First-principles data

When an O atom (in C5HF6O2; bonded to C; accepting 2 H bonds from O) of reacted hexafluoroacetylacetone (enol) (split into C5HF6O2 (on Hf) and H (on O)) on hydroxyl-covered monoclinic HfO2(001) with a bridging OH density of 7.6 × 10¹⁴ cm⁻² (surface concentration Γ = 0.95 nm⁻²) is calculated with r²SCAN+rVV10 (remark: other products may be lower), the bond length O-C is 1.24 Å, the shortest hydrogen-bond length from H to its acceptor (accepted from O) is 1.66 Å and the height above the adsorbate-free surface's top heavy atom is 2.1 Å.

When an O atom (bonded to C, and to Zr of the surface) of intact adsorbed acetone on bare m-ZrO2(-111) surface (surface concentration Γ = 0.75 nm⁻²) is calculated with r²SCAN+rVV10 (remark: a bond of the surface opens), the bond length O-C is 1.38 Å, the bond length O-Zr (to the surface) is 1.98 Å and the height above the adsorbate-free surface's top heavy atom is 0.7 Å.

When an O atom (in C4MoO4; bonded to C, and to 3 Ti of the surface; one of 3 alike) of reacted Mo(CO)6 (split into C4MoO4 (on Ti), C (on Ti), O (on Ti) and CO (on Ti)) on bare Ti(0001) (coverage 0.84 per nm²) is calculated with r²SCAN+rVV10 (remark: other products may be lower), the bond length O-C is 1.41 Å, the shortest bond length O-Ti (to the surface) is 2.00 Å, the longest bond length O-Ti (to the surface) is 2.20 Å and the height above the adsorbate-free surface's top heavy atom is 1.2 Å.

We ran r²SCAN+rVV10 on an O atom (bonded to C, and to Pt of the surface; accepting an H bond from O) of intact adsorbed acetylacetone (enol) on bare Pt(111) (coverage 0.94 per nm²) and found that its bond length O-C is 1.37 Å, its bond length O-Pt (to the surface) is 2.09 Å, its hydrogen-bond length from H to its acceptor (accepted from O) is 1.55 Å and its height above the adsorbate-free surface's top heavy atom is 2.0 Å.

We ran HSE06 at r²SCAN's lattice on the Sn–O complex (Sn_C–O_C) in cubic diamond (carbon) (net charge -2, C1 with pseudo-Cs symmetry) and found that its bond length O-C (at the defect) is 1.258 Å.

We ran r²SCAN+rVV10 on an O atom (bonded to C and Hf; one of 4 alike) of intact adsorbed Hf(OEt)4 on amorphous SiO2 with 4.1 OH per nm² (coverage 0.34 per nm²) (remark: one small patch, and a learned potential made the glass; the surface is metastable, as it has a lower form; at best metastable, as a reacted form is lower) and found that its bond length O-C is 1.40 Å, its bond length O-Hf is 1.91 Å and its height above the adsorbate-free surface's top heavy atom is 1.8 Å.

We ran r²SCAN+rVV10 on an O atom (in C4H10AlO; bonded to C and Al; accepting an H bond from N) of the adsorbed product of the step N-H* + AlMe2(OiPr) → N-AlMe(OiPr)* + CH4 on TiN(111), with a full layer of NH in the places of the next N (coverage 1.08 per nm²) (remark: an idealized termination; the product may have lower forms) and found that its bond length O-C is 1.41 Å, its bond length O-Al is 1.76 Å, its hydrogen-bond length from H to its acceptor (accepted from N) is 1.74 Å and its height above the adsorbate-free surface's top heavy atom is 2.4 Å.

We ran r²SCAN+rVV10 on an O atom (in C2H3O2; bonded to C, and to Ga of the surface; one of 2 alike) of the adsorbed product of the step OH* + AcOH → OAc* + H2O on hydroxyl-terminated beta-Ga2O3 (010) surface carrying 5.8 OH/nm² at terminal sites and 5.8 OH/nm² at bridging sites (surface concentration Γ = 0.73 nm⁻²) (remark: the product may have lower forms) and found that its bond length O-C is 1.26 Å, its bond length O-Ga (to the surface) is 2.09 Å and its height above the adsorbate-free surface's top heavy atom is 0.0 Å.

We ran r²SCAN+rVV10 on an O atom (bonded to C and Ti, and to Mo of the surface; one of 2 alike) of intact adsorbed Ti(OiPr)4 on clean Mo(110) surface (surface concentration Γ = 0.65 nm⁻²) and found that its bond length O-C is 1.43 Å, its bond length O-Ti is 1.93 Å, its bond length O-Mo (to the surface) is 2.14 Å and its height above the adsorbate-free surface's top heavy atom is 2.3 Å.

We ran r²SCAN+rVV10 on an O atom (bonded to C, and to Ti of the surface) of intact adsorbed acetylacetone (enol) on fluorinated anatase TiO2 (101), terminal F density 5.2 nm⁻², bridging F density 5.2 nm⁻² (surface concentration Γ = 0.86 nm⁻²) (remark: a bond of the surface opens) and found that its bond length O-C is 1.26 Å, its bond length O-Ti (to the surface) is 2.05 Å and its height above the adsorbate-free surface's top heavy atom is 0.5 Å.